Formula & System & Theory & Remark & Result \\
\hline
a-InGaO (In:Ga = 1:2) & Ga atom (bonded to 4 O; 3.17 Å from the defect) at an O vacancy holding two H (charge 0; as two H on metals; the missing O was bonded to 2 Ga; nearest metals Ga at 1.7 Å, Ga at 1.9 Å, Ga at 2.6 Å, In at 3.4 Å and In at 3.5 Å) & LAK on r2SCAN geometries & such values missed their lab check; a learned potential made the glass; includes a lasting rearrangement of the glass & quadrupole interaction constant C_Q of the ⁷¹Ga nucleus 17.6 MHz \\
a-GaZnO (Ga:Zn = 2:1) & Ga atom (bonded to 5 O; 2.60 Å from the defect) at interstitial H (charge +1; as a hydroxyl; nearest metals Ga at 2.3 Å, Ga at 2.4 Å, Ga at 2.6 Å, Ga at 3.3 Å and Ga at 3.3 Å) & HSE06 on r2SCAN geometries & such values missed their lab check; a learned potential made the glass & quadrupole interaction constant C_Q of the ⁷¹Ga nucleus 18.9 MHz \\
a-InGaO (In:Ga = 1:5) & Ga atom (bonded to 4 O; 3.37 Å from the defect) at an O vacancy (charge +2; the missing O was bonded to 3 Ga; nearest metals Ga at 2.2 Å, Ga at 2.3 Å, Ga at 2.3 Å, Ga at 3.4 Å and In at 3.4 Å) & HSE06 on r2SCAN geometries & such values missed their lab check; a learned potential made the glass & quadrupole interaction constant C_Q of the ⁷¹Ga nucleus -11.8 MHz \\
a-GaZnO (Ga:Zn = 5:1) & Ga atom (neighbours O at 1.80, 1.86 and 1.91 Å; H at 1.66 Å; nearest metal Ga at 2.95 Å; 1.6 Å from the defect) at an O vacancy holding one H (charge +1; as H on metal; the missing O was bonded to 3 Ga; nearest metals Ga at 1.6 Å, Ga at 1.9 Å, Ga at 3.0 Å, Ga at 3.2 Å and Ga at 3.6 Å) & DFT (r2SCAN) & such values missed their lab check; a learned potential made the glass; includes a lasting rearrangement of the glass & quadrupole interaction constant C_Q of the ⁷¹Ga nucleus -26.5 MHz; EFG tensor asymmetry 0.51 \\
Ga2O3 in the amorphous phase & Ga atom (bonded to 5 O; 2.45 Å from the defect) at interstitial H (charge -1; as a hydroxyl; nearest metals Ga at 2.4 Å, Ga at 2.5 Å, Ga at 2.7 Å, Ga at 2.7 Å and Ga at 2.8 Å) & HSE06 on r2SCAN geometries & such values missed their lab check; a learned potential made the glass; metals trap two of the electrons & quadrupole interaction constant C_Q of the ⁷¹Ga nucleus -10.7 MHz \\
amorphous mixed oxide of indium, gallium and zinc in the atomic proportions 1:4:1 & Ga atom (bonded to 6 O; 3.82 Å from the defect) at an O vacancy holding two H (charge +2; as one H on metal and a hydroxyl; the missing O was bonded to 1 In, 1 Ga and 1 Zn; nearest metals Ga at 2.0 Å, In at 2.2 Å, Zn at 2.2 Å, Ga at 3.2 Å and Ga at 3.8 Å) & DFT (r2SCAN) & such values missed their lab check; a learned potential made the glass & quadrupole interaction constant C_Q of the ⁷¹Ga nucleus -18.7 MHz; EFG tensor asymmetry 0.60 \\